{"compound": "formation of Mo(PF3)4* and P* from MoP(PF3)4* on the Mo/N-terminated β-Mo2N(001) slab", "method": "harmonic transition-state theory on rev-vdW-DF2", "remark": "this method missed its lab check on barriers; a pose with a barely broken bond is lower; only an estimate, as no saddle converged", "200 °C forward rate constant, log10(k/s⁻¹)": 12.0, "300 °C forward rate constant, log10(k/s⁻¹)": 12.1, "400 °C forward rate constant, log10(k/s⁻¹)": 12.1}
{"compound": "decomposition of *Mo(C6H6)2 to *Mo(C6H6) and *C6H6 on CO-modified Mo(321) (CO coverage 6.6 nm⁻²)", "system": "A = 1.67 nm²", "method": "harmonic transition-state theory on rev-vdW-DF2", "remark": "this method missed its lab check on clean surfaces' barriers; a bond is so stretched that an adsorbate may be little more than its pieces; the saddle has no imaginary mode on a rigid slab; a lower path may have been missed; may be too fast, as any rise to the separated fragments isn't counted", "200 °C forward rate constant, log10(k/s⁻¹)": 6.4, "300 °C forward rate constant, log10(k/s⁻¹)": 7.5, "400 °C forward rate constant, log10(k/s⁻¹)": 8.3}
{"compound": "decomposition of surface-bound CH3CH2I to surface-bound CH3CHI and H on Rh(111) with 9.9 coadsorbed F atoms per nm²", "system": "A = 1.01 nm²", "method": "harmonic transition-state theory on rev-vdW-DF2", "remark": "this method missed its lab check on clean surfaces' barriers", "200 °C forward rate constant, log10(k/s⁻¹)": 5.3, "300 °C forward rate constant, log10(k/s⁻¹)": 6.5, "400 °C forward rate constant, log10(k/s⁻¹)": 7.4}
{"compound": "cleavage of N2H4* to 2 NH2* on Ru(10-15) at 1.8 EtCp nm⁻² precoverage", "system": "A = 1.69 nm²", "method": "harmonic transition-state theory on RPBE//rev-vdW-DF2", "200 °C forward rate constant, log10(k/s⁻¹)": 12.5, "300 °C forward rate constant, log10(k/s⁻¹)": 12.7, "400 °C forward rate constant, log10(k/s⁻¹)": 12.8, "log10 of the reverse rate coefficient in s⁻¹ per surface site at 300 °C, for unit coverages of the reacting species": -11.3}
{"compound": "decomposition of adsorbed Al(CH3CH(CH2)CH3)F to surface-bound Al(CH3CH(CH2)CH3) and an adsorbed fluorine atom on the Al/Ru-terminated (110) surface of RuAl", "method": "harmonic transition-state theory on rev-vdW-DF2", "remark": "this method missed its lab check on barriers", "200 °C forward rate constant, log10(k/s⁻¹)": 7.8, "300 °C forward rate constant, log10(k/s⁻¹)": 8.9, "400 °C forward rate constant, log10(k/s⁻¹)": 9.6, "log10 of the reverse rate coefficient in s⁻¹ per surface site at 300 °C, for unit coverages of the reacting species": 13.0}
{"compound": "the reaction Ni(cyclo[CCHCHCHCH])(CH2CHCH2)* → Ni(CH2CHCH2)* + cyclo[CCHCHCHCH]* on Al-terminated NiAl(100)", "method": "harmonic transition-state theory on r²SCAN+rVV10//rev-vdW-DF2", "remark": "the same calculation in rev-vdW-DF2 missed its lab check on barriers; an adsorbate's ring lies on the surface, and has nearly left its metal; the saddle has no imaginary mode on a rigid slab; close to its periodic image, so may depend on the cell's size", "200 °C forward rate constant, log10(k/s⁻¹)": 5.1, "300 °C forward rate constant, log10(k/s⁻¹)": 6.5, "400 °C forward rate constant, log10(k/s⁻¹)": 7.6}
{"compound": "reaction Ni(CH2CHCH2)(Cp)* → Ni(cyclo[CCHCHCHCH])(CH2CHCH2)* + H* on Ni/Si-terminated NiSi(111) precovered with 1.7 CH2CHCH2 per nm²", "system": "A = 1.16 nm²", "method": "harmonic transition-state theory on optB88-vdW//rev-vdW-DF2", "remark": "the same calculation in rev-vdW-DF2 missed its lab check on clean surfaces' barriers; the barrier may be far too high, as the path may not begin at the reactant's lowest pose; may be too fast, as any rise to the separated fragments isn't counted", "200 °C forward rate constant, log10(k/s⁻¹)": 3.3, "300 °C forward rate constant, log10(k/s⁻¹)": 4.9, "400 °C forward rate constant, log10(k/s⁻¹)": 6.1, "log10 of the reactive sticking probability at 300 °C, assuming no blocking by the layer": 0.0}
{"compound": "decomposition of *Ir(CH2CHCH2)3 to *Ir(CH2CHCH2)2 and *CH2CHCH2 on CH3C-modified Ir(111) (CH3C coverage 3.7 nm⁻²)", "system": "A = 1.61 nm²", "method": "harmonic transition-state theory on RPBE//rev-vdW-DF2", "remark": "the reactant is unbound in this method, so this means little", "200 °C forward rate constant, log10(k/s⁻¹)": -1.1, "300 °C forward rate constant, log10(k/s⁻¹)": 1.4, "400 °C forward rate constant, log10(k/s⁻¹)": 3.2}